Computed values

O in 2 µm of silicon, doped to 1.2e15 cm⁻³ by VASP (PBE, one k-point) -> first trap energy level (ET − EV) 0.726 eV, energy distance from the last level up to the conduction band 0.429 eV, log10(J_dark) -17.0 A/cm²